Calculated properties

crystal; space group; method; result
Sc2Si4O11; P-1; MACE-MPA-0+D3(BJ) (machine-learned potential); K0 76 GPa
NaCaLuH6 (sodium calcium lutetium hydride); P-6, no. 174; HSE06 hybrid DFT; "lattice parameter a 5.772 Å; c-axis lattice parameter 3.406 Å; theoretical density 4.125 g cm⁻³; mean nearest-neighbour (NN) spacing 2.195 Å; minimum first-shell distance around H 2.175 Å; first-shell H bond distance (max.) 2.604 Å"
InB3N4; Cm, no. 8; PET-OMat-S (machine-learned potential); lowest optical-branch frequency at the BZ center (negative for an imaginary mode) 162.3 cm⁻¹
AuZn2Ge (gold zinc germanide); P4/mmm, no. 123; GGA-PBEsol; E_form 0.01 eV per atom